Q: What does hybrid DFT (HSE06) give for Al4Pt2Co (space group R-3m) (under biaxial strain of +2.4% in the (0001) plane)?
A: The volume is 15 Å³/atom.